We ran LAK on trigonal Ba3As2 in P-3m1 and found that its computed min. direct gap is 0.910 eV.
When trigonal Pd2In2Sn in P-3m1 is calculated with HSE06, the computed band gap is 0.0 eV.